Calculated properties

GaP (gallium phosphide), tellurium–vacancy complex (TeP–VP), charge +2, atom: Te with 4 Ga at 2.63 to 2.82 Å, part of the defect by HSE06 ΔSCF on r²SCAN geometries (remark: such values missed their lab check, which had only other elements; one k-point can split like atoms by about 0.3 eV) → core-level Te 3d binding-energy shift (relative to Te on P's site at charge +1) 0.12 eV
molecular N2 at an interstitial site in a-Ga-Zn-O (Ga:Zn atomic ratio 1:1), at a site beside a void where it rests at charge 0 as an N2 molecule, with N bonded to Zn at 2.33 Å, and N bonded to no metal, Fermi level at the conduction band minimum, against N2 gas by DD-PBE0 (remark: a learned potential made the glass; not checked against measurements; without dispersion; one site in one model) → formation energy (charge 0) 1.12 eV
MgO(111) pre-hydroxylated to 13.1 bridging OH per nm², with 8.7 HCl per nm² subsequently adsorbed, 0.92 nm² cell by r²SCAN+rVV10 (remark: a rebuilt layer, which a real surface needn't reach) → mean Bader charge (added Cl bonded to 1 Mg) -0.80 e, mean Cl-Mg bond length (added Cl bonded to 1 Mg) 2.349 Å
gaseous Te(SiMe3)F, name: fluoro(trimethylsilyl)tellurium by binary-encounter-Bethe (BEB) theory on G0W0 levels//ωB97X-D3(BJ) (remark: not checked against measurements) → electron-impact ionization rate coefficient (Maxwellian electrons, kT = 2 eV) 8.2e-16 m³/s, electron-impact ionization rate coefficient (Maxwellian electrons, kT = 3 eV) 5.4e-15 m³/s, electron-impact ionization rate coefficient (Maxwellian electrons, kT = 5 eV) 3e-14 m³/s, electron-impact ionization rate coefficient (Maxwellian electrons, kT = 10 eV) 1.4e-13 m³/s
hydrogen-passivated Si(100)-2×1 surface with one H bonded to each dimer Si atom, reaction Si-H* + Ge2H6 → Si-GeH3* + GeH4 (ligand exchange on a hydrogen-ended surface; GeH3 = germyl), 1.18 nm² cell by r²SCAN+rVV10 (remark: its k-points omit Γ, so the gap may be too wide) → highest occupied level of the slab (before the step, relative to vacuum) -5.26 eV, lowest unoccupied level of the slab (before the step, relative to vacuum) -3.56 eV, highest occupied level of the slab (after the step, with any gaseous product gone, relative to vacuum) -5.44 eV
α-aluminum oxide, rhodium dopant on an aluminum site (RhAl), charge +1, spin 1/2, about C1 symmetry, nucleus: Al with 6 O at 1.83 to 2.01 Å, 2.84 Å from the atom with the most spin by HSE → quadrupole coupling eQVzz/h of ²⁷Al -2.55 MHz, field-gradient asymmetry η 0.29, net spin on the atom (in its Voronoi cell) 0.001 electrons, net s spin on the atom (in its PAW sphere) 0.001 electrons
amorphous In-Ga-Zn oxide (In:Ga:Zn = 3:2:1), O atom (bonded to 1 In, 1 Ga and 1 Zn at 1.85 to 2.03 Å), defect-free, quenched sample 6 by r²SCAN (remark: such values missed their lab check; a learned potential made the glass) → quadrupole coupling C_Q of ¹⁷O 5.58 MHz, field-gradient asymmetry η 0.33
Mg/Rh(111) (single adatom, B step, triangular microfacet) by transition-state theory on PBEsol (remark: the same calculation in r2SCAN+rVV10 missed its lab check on barriers; the prefactor is assumed, and may be tenfold off) → rate per path of descending the step by exchange (25 °C) 0.053 s⁻¹, rate per path of descending the step by exchange (100 °C) 30 s⁻¹, rate per path of descending the step by exchange (250 °C) 41000 s⁻¹, rate per path of descending the step by exchange (400 °C) 2.2e+06 s⁻¹
gas-phase formation of V(NH2NH)Cl3 and HCl from VCl4 and N2H4 by protonolysis by r²SCAN-D4//ωB97X-D3(BJ) (remark: the same calculation in ωB97M-V missed its lab check on transition metals' reaction enthalpies) → reaction enthalpy at 298 K -23.6 kJ/mol
monoclinic hafnia, lutetium–titanium complex (LuHf–TiHf), in its lowest form at each charge by DD-r²SCAN (remark: not checked against measurements) → lowest principal value of the elastic dipole (positive if it expands the crystal) (charge -1, Fermi level at the valence band top) -4.1 eV, middle principal value of the elastic dipole (positive if it expands the crystal) (charge -1, Fermi level at the valence band top) 1.3 eV, highest principal value of the elastic dipole (positive if it expands the crystal) (charge -1, Fermi level at the valence band top) 5.1 eV
(111) surface of TiN with a full oxygen overlayer where the next nitrogen layer would lie and hydrogen on every third oxygen atom, Cl atom (bonded to Ta, and to Ti of the surface) of intact adsorbed TaCl5, coverage 1.08 per nm² by RPBE ΔSCF on r²SCAN+rVV10 geometries (remark: not checked against measurements; an idealized termination; a bond of the surface opens) → core-level Cl 2p3/2 binding-energy shift (relative to Cl bonded to Ta in gaseous TaCl5, a mean over 5 such atoms, after adding the adsorbate-free surface's work function) -2.99 eV
aqueous [Ga(C3H4N2)3(H2O)3]³⁺, octahedral, singlet, ligand bound by 3 ring N, protonated at ring N ×3; ligand, in any protonation state: imidazole by B3LYP-D4/C-PCM with no outer waters → O-H bond length of the most positive H 0.973 Å, zero-point energy 782.1 kJ/mol, coordination number of Ga 6
α-Ga2O3 (R-3c) with Ce/(Ce+Ga) = 6.25% (2.6×10²¹ cm⁻³), periodic array of neutral dopants, at the undoped r2SCAN lattice, no spin-orbit coupling by LAK on r²SCAN geometries (remark: the same calculation in HSE06 missed its lab check; dopant states pin the Fermi level, so the carrier count is an estimate) → optical effective mass along c (undoped host with as many electrons in rigid bands) 0.289 m_e, optical effective mass perpendicular to c (undoped host with as many electrons in rigid bands) 0.283 m_e
first transition state in the aqueous cleavage of the Si-O bond of SiF3-OHf(OH)3 (a cluster model of a silicate of Hf) by acid hydrolysis with H3O⁺, 3 further explicit waters, etchant at 1 mol/L, associative path; at this point: Si-O forms and H transfer by ωB97M-V/SMD//B3LYP-D4 → Si-O Wiberg bond order (bond to the leaving group) 0.76, intrinsic atomic orbital charge on the central Si 2.02 e, intrinsic atomic orbital charge on the leaving O -0.94 e, Si-O Wiberg bond order (forming bond) 0.42
P21/c HfO2 with 6.25% of the cations replaced by Sc and 3.12% by Mo, stress-free, one quasi-random Hf29Sc2MoO64 cell by r²SCAN (remark: not checked against measurements) → computed band gap (counting any defect levels) 2.01 eV
SiO2 glass with six Si atoms per OH group (represented by Si36O75H6), reaction Si-OH + H2S → Si-SH + H2O of one molecule with one Si-OH bond, at the bond with the lowest transition state found by rev-vdW-DF2 on r²SCAN+rVV10 geometries (remark: barely checked against measurements; the glass is a bond-switching model; probably about 0.2 eV too low, to judge by coupled cluster on molecules) → activation barrier (from the molecule's lowest state beside the bond) 1.53 eV
cubic ScAl in Pm-3m, cadmium diffusion by exchange with a vacancy, on Sc's site, paired with a vacancy of Sc by PBEsol on r²SCAN geometries (remark: the same calculation in r2SCAN missed its lab check; the whole cell distorts, so it may depend on the cell's size; an upper bound) → activation energy of diffusion at a fixed vacancy concentration 1.48 eV
InSb(110) surface without adsorbates, reaction AsH3(g) → AsH2* + H* (dissociative adsorption; AsH2 goes to the In atom and H to the Sb atom) at two bonded surface atoms (bare In and bare Sb), 1.80 nm² cell by HSE06-D3(BJ)//r²SCAN+rVV10 (remark: not checked against measurements) → adsorption energy before reaction (negative if bound) -0.73 eV, reaction energy (from the separated reactants to the product) -0.31 eV, reaction energy (from the separated reactants to the product, at the best site found) -0.65 eV
α-cristobalite SiO2(101) surface with 4.9 single silanols/nm², etch step (*CH2)(*O)2SiF + CH3F(g) → (*CH2)(*O)SiF2 + *OCH3 (CH3F breaking the Si-O back bond; CH2 in place of one of the site's O neighbours), 1.63 nm² cell by r²SCAN+rVV10 → Si-F distance at the transition state (a bond that the reaction forms) 1.74 Å, O-C distance at the transition state (a bond that the reaction forms) 2.25 Å, F-C distance at the transition state (a bond that the reaction breaks) 2.10 Å, Si-O distance at the transition state (a bond that the reaction breaks) 1.77 Å, lower bound on the transition state's imaginary frequency 421 cm-1
a-HfOF2, reaction Hf* + F* + C2H6(g) → Hf(C2H5)* + HF(g) at a top Hf atom (originally bonded to 6 F), 1.39 nm² cell by rev-vdW-DF2//r²SCAN+rVV10 (remark: not checked against measurements; a state may be metastable; one site of one small amorphous model) → reaction energy of the ligand's uptake 2.36 eV
hafnon (hafnium silicate), boron–fluorine complex (BSi–FO), charge 0, atom: F with 2 Hf at 2.08 to 2.21 Å, 1 B at 2.25 Å and 2 O at 2.39 to 2.45 Å, part of the defect by r²SCAN → Bader charge of F (ground state) -0.76 e
hexagonal VN (vanadium nitride) in P-6m2, rhodium interstitial (Rh_i) by r²SCAN → Bader charge of Rh -0.20 e, magnetic moment of Rh 0 μB, relaxation volume 23.8 Å³, shortest Rh-N distance 1.84 Å, shortest Rh-V distance 2.17 Å
the product complex of the gas-phase abstraction TiCpCl3 + GeH3 → TiCpCl2 + GeH3Cl, doublet by ωB97X-D3(BJ) → entropy at 298 K and 1 bar relative to the separated reactants -153.8 J/(mol K), total Hirshfeld charge on the first reactant's atoms -0.25 e, net spin population on the first reactant's atoms 0.99
the reaction NiF2* → NiF* + F* on Ni/Si-terminated NiSi(010) (axes b < a < c) by rev-vdW-DF2 → Ni-F distance in the transition state (breaking bond) 2.09 Å, magnitude of the transition state's imaginary frequency (rigid slab) 66 cm-1, net Bader charge on the adsorbate in the transition state -1.15 e, zero-point correction to the forward barrier -0.01 eV